Pb_Ag in monoclinic Pt2AgB in P2_1/m (1 in 8) was studied in PBEsol, where its substitution energy equals 0.56 eV.
Within rev-vdW-DF2, Hf_Nb (next to 2 As and 4 P) in triclinic TaNbAsP in P1 (1 in 12) (remark: doubtful: it includes the strain energy of another functional's geometry) is found to have a substitution energy of -0.52 eV.
Within SevenNet-0+D3(BJ) (machine-learned potential), Zr_Ti in tetragonal Cs2Ag2TiS4 in P4_2/mcm (1 in 4) is found to have a substitution energy of -0.13 eV.
Ag substituting for Pd (5-fold site) in La2Pd3InSi4 in P-4m2 (1 in 12) was studied in r2SCAN+SOC (remark: doubtful: it includes the strain energy of another functional's geometry), where its substitution energy equals 1.82 eV.
Within MACE-MPA-0 (machine-learned potential), La substituting for Y (14-fold site) in MgY4Zn2Al in R-3m (1 in 16) is found to have a substitution energy of 0.17 eV.
Hf substituting for Zr in Zr2S in P63/mmc (1 in 16) was studied in AM05 (remark: doubtful: it includes the strain energy of another functional's geometry), where its substitution energy equals 0.06 eV.
Al_Ge (site 3 of 3) in orthorhombic Ge3Si in Pmma (1 in 24) was studied in r2SCAN+SOC (remark: doubtful: it includes the strain energy of another functional's geometry), where its substitution energy equals 0.54 eV.
Al_Ge in monoclinic BaAu3Ge in C2/m (1 in 6) was studied in PET-MAD-S 1.6 (machine-learned potential), where its substitution energy equals -0.39 eV.
Pb_In in cubic Cs2KInCl6 in Fm-3m (1 in 4) was studied in PET-OMat-S+D3(BJ) (machine-learned potential), where its substitution energy equals 1.69 eV.
Within r²SCAN, Cl_Se (site 2 of 4) in monoclinic Pb7Se4Te3 in Cm (1 in 12) (remark: doubtful: it includes the strain energy of another functional's geometry) is found to have a substitution energy of -0.08 eV.
Within PBEsol, Zr_Nb in trigonal NbWCo4 in P-3m1 (1 in 6) is found to have a substitution energy of -0.19 eV.
Pt_Ti (14-fold site) in omega-phase Ti (1 in 36) was studied in HSE06, where its substitution energy equals -1.31 eV.
Within PBEsol, Hg_Al in tetragonal Ta2AuAl in P4/mmm (1 in 8) is found to have a substitution energy of 1.40 eV.
Ag substituting for Ta (site 1 of 2) in SrTa4O11 in P6322 (1 in 8) was studied in PBEsol, where its substitution energy equals 12.82 eV.
Within PBEsol, Li_Zn in trigonal CaAu2AgZn2 in P-3m1 (1 in 12) is found to have a substitution energy of -0.19 eV.
Ag_Cu in tetragonal Ca3Ni4Cu4 in I-42m (1 in 12) was studied in OFR2 (remark: doubtful: it includes the strain energy of another functional's geometry), where its substitution energy equals 0.09 eV.